Computed values

NiTaO4 (P2/c) / Meep, on r2SCAN with the gap of HSE06 / WGP ER (λ = 193 nm): 39.7 dB / 193 nm transmittance as a wire-grid polarizer: 26 %
BaIrIn6 (Immm) / Meep, on r2SCAN / WGP ER (λ = 193 nm): 7.0 dB / 193 nm transmittance as a wire-grid polarizer: 25 %
DyCo12B6 (R-3m) / Meep, on r2SCAN / WGP ER (λ = 193 nm): 22.5 dB / 193 nm transmittance as a wire-grid polarizer: 30 %
Ag5Au5Zn2 (C2/m) / Meep, on r2SCAN / WGP ER (λ = 193 nm): 11.7 dB / 193 nm transmittance as a wire-grid polarizer: 24 %
Sb4Te3 (R-3m), gap: HSE06, wavelength: 193, period: 100, width: 30, height: 150 / Meep, on r2SCAN / WGP ER (λ = 193 nm): 14.6 dB / 193 nm transmittance as a wire-grid polarizer: 25 %
FeVO4·H2O (P-1) / Meep, on r2SCAN+U with the gap of HSE06 / WGP ER (λ = 193 nm): 27.8 dB / 193 nm transmittance as a wire-grid polarizer: 32 %
GaTiTaO6 (P42nm), gap: G0W0, wavelength: 193, period: 100, width: 30, height: 150 / Meep, on r2SCAN with the gap of G₀W₀@r2SCAN / WGP ER (λ = 193 nm): 34.3 dB / 193 nm transmittance as a wire-grid polarizer: 29 %
La9Pb3C2 (P-3m1) / Meep, on r2SCAN / WGP ER (λ = 193 nm): 6.0 dB / 193 nm transmittance as a wire-grid polarizer: 25 %